DFT results

r2SCAN-D4//ωB97X-D3(BJ) gives the reactant complex of the gas-phase ligand exchange MoH2Cp2 + BCl3 → MoHCp2Cl + BHCl2 (S = 0) (remark: not checked against measurements) a H(298 K) − ΣH(free reactants, 298 K) of -39.2 kJ/mol.